First-principles data

| crystal | symmetry | system | method | remark | result |
|---|---|---|---|---|---|
| bixbyite In<sub>2</sub>O<sub>3</sub> | Ia-3, cubic | nearest-neighbor V<sub>O</sub>–Sn<sub>In</sub> pair, at the In site with 6 O neighbors (average distance 2.19 Å), spin moment 0 μB in the +3 charge state and 1 μB in the +2 charge state | HISS | one charge is never the lowest (negative U); the pair isn't bound at some charges; from an extrapolated curve; such barriers missed their lab check, and real ones can be far lower | classical barrier for electron capture at charge state +3 (configuration-coordinate diagram) 0.00 eV; electron capture barrier from Marcus theory (initial charge state +3) 0.00 eV |
| 4H-SiC | - | nearest-neighbor Sc<sub>Si</sub>–Al<sub>Si</sub> pair, 4H polytype, charge -1, spin 1/2, on the hexagonal site of Si and the quasi-cubic site of Si, about Cs symmetry, nucleus: Al with 4 C at 1.95 to 1.99 Å, part of the defect, 1.99 Å from the atom with the most spin | HSE06 | the isotropic part lacks core polarization | a<sub>iso</sub>(²⁷Al) -24.9 MHz; b(²⁷Al) = (A<sub>∥</sub> − A<sub>iso</sub>)/2 2.16 MHz |
| Ti diffusion within the Σ5 symmetric tilt grain boundary with (210) boundary plane and [001] tilt axis in fcc Rh | - | - | PBEsol | the same calculation in r2SCAN missed its lab check | migration energy of the substitutional titanium–rhodium vacancy complex along [001] 1.28 eV; migration energy of the substitutional titanium–rhodium vacancy complex along [1-20] 1.64 eV; E<sub>m</sub>^[001] (Ti interstitial/interstitialcy) 0.98 eV; E<sub>m</sub>^[1-20] (Ti interstitial/interstitialcy) 1.30 eV |
| one O atom on free-standing monolayer h-BN with a four-atom hole (one N and its three neighbours) whose 6 rim atoms are replaced by O | - | - | HSE06-D3(BJ) on r2SCAN+rVV10 geometries | r2SCAN+rVV10 missed the one such barrier measured; the top is that of leaving the landing site, not of the opening itself; changing places with one of the sheet's atoms may be far easier; partly strain, at r2SCAN+rVV10's lattice constant | transition-state energy for permeation relative to the free atom -0.03 eV; through-sheet TS energy relative to ½ O<sub>2</sub> 2.65 eV; E<sub>TS</sub> for crossing the sheet vs an adatom on the pristine sheet 1.37 eV |